Calculated properties

| Crystal | Symmetry | Case | Functional | Result | experiment |
|---|---|---|---|---|---|
| B1 In1 Sb2 | R3m | - | r²SCAN | a-axis lattice constant 4.144 Å; lattice constant c 21.20 Å; ρ_calc 5.831 g/cm^3; mean distance to the closest neighbouring atom 2.441 Å; d_min(In–first shell) 2.722 Å; longest center-to-vertex distance in the In coordination polyhedron 2.811 Å | - |
| hcp Al | P63/mmc | - | GGA-PBE | C13 53.83 GPa; C33 103.7 GPa; C44 8.90 GPa; Voigt-Reuss-Hill Poisson ratio ν_VRH 0.389; polycrystalline longitudinal sound velocity 6.062 km/s; aggregate shear-wave velocity V_S 2.587 km/s | Al (Fm-3m): longitudinal speed of sound 6300 m/s (mean value), transverse speed of sound 3.04 km/s (approximate); Al (fcc, Fm-3m): Poisson's ratio 0.345 |
| TiSiC2 | R3m | - | PET-OMat-S (machine-learned potential) | bulk elastic modulus 172 GPa | - |
| Co1 Ir1 Ru1 | P3m1 | -2.25% (0001) biaxial strain | vdW-DF-C09 | N(E) within ~0.4 eV of E_F 1.189 states/eV per atom; largest single-site spin moment (m_max) 1.073 μ_B | - |